DFT results

| compound | system | functional | remark | result |
|---|---|---|---|---|
| MFM capacitor at V = 0 (film: Pca21 Hf0.5Zr0.5O2 (001), both electrodes: TaN (111) with Ta termination) | 8 cation planes thick, ordered alloy, rock-salt TaN strained to fit the film, abrupt single-domain model, polarization counted from cubic fluorite, at the interface that the polarization points away from | r2SCAN+rVV10 | not checked against measurements; an electrode reconstructed | interfacial O–Ta contact density (O in the film, Ta in the electrode) 22.7 per nm²; minimum O(film)–Ta(electrode) interatomic distance d_min 2.12 angstrom; mean separation of film O and electrode Ta atoms in contact across the interface 2.19 angstrom; interfacial Hf–Ta contact density (Hf in the film, Ta in the electrode) 12.6 per nm²; minimum Hf(film)–Ta(electrode) interatomic distance d_min 2.94 angstrom; mean separation of film Hf and electrode Ta atoms in contact across the interface 3.47 angstrom |
| a shorted capacitor of polar (Pca21) ZrO2 (001) between Ta-ended TaN(111) electrodes | 8 cation planes thick, rock-salt TaN strained to fit the film, abrupt single-domain model, polarization counted from cubic fluorite, at the interface that the polarization points toward | r2SCAN+rVV10 | not checked against measurements; an electrode reconstructed | interfacial O–Ta contact density (O in the film, Ta in the electrode) 11.3 per nm²; minimum O(film)–Ta(electrode) interatomic distance d_min 2.02 angstrom; mean separation of film O and electrode Ta atoms in contact across the interface 2.13 angstrom; interfacial Zr–Ta contact density (Zr in the film, Ta in the electrode) 30.0 per nm²; minimum Zr(film)–Ta(electrode) interatomic distance d_min 2.90 angstrom; mean separation of film Zr and electrode Ta atoms in contact across the interface 3.34 angstrom |
| shorted thin-film capacitor of wurtzite-structured ZnO(0001) with Ta-terminated TaN(111) as top and bottom electrodes | 8 cation planes thick, rock-salt TaN strained to fit the film, single domain, at the interface that the polarization points toward | r2SCAN+rVV10 | not checked against measurements; an interface reacted; the film reconstructed here | interfacial O–Ta contact density (O in the film, Ta in the electrode) 33.3 per nm²; minimum O(film)–Ta(electrode) interatomic distance d_min 2.17 angstrom; mean separation of film O and electrode Ta atoms in contact across the interface 2.18 angstrom |
| MFM capacitor at V = 0 (film: Pca21 HfO2 (001), both electrodes: TaN (111) with Ta termination) | 8 cation planes thick, rock-salt TaN strained to fit the film, abrupt single-domain model, polarization counted from cubic fluorite, at the interface that the polarization points toward | r2SCAN+rVV10 | not checked against measurements; an electrode reconstructed | interfacial O–Ta contact density (O in the film, Ta in the electrode) 12.7 per nm²; minimum O(film)–Ta(electrode) interatomic distance d_min 2.08 angstrom; mean separation of film O and electrode Ta atoms in contact across the interface 2.17 angstrom; interfacial Hf–Ta contact density (Hf in the film, Ta in the electrode) 29.3 per nm²; minimum Hf(film)–Ta(electrode) interatomic distance d_min 2.83 angstrom; mean separation of film Hf and electrode Ta atoms in contact across the interface 3.30 angstrom |